Within r2SCAN, Ni2Mo6N9 in P63/mcm is found to have an atomic volume of 10.0 Å^3/atom.